DFT results

r2SCAN meta-GGA gives Al9Mg2Pt3 (space group Cmcm, orthorhombic) a resistivity times mean free path along worst axis of 54.4 ×10⁻¹⁶ Ω m².